First-principles data

With WC, we obtain for K₆Au₂IBr₃ (C2, no. 5) a theoretical E_gap of 3.30 eV.
Calculations on GeSi₂ (P3̄m1, no. 164) (-3% biaxial strain in the (0001) plane) with DFT (PBEsol) yield a strain energy of 25.63 meV/atom and a ⟨σ∥⟩ (tension positive) of -6.800 GPa.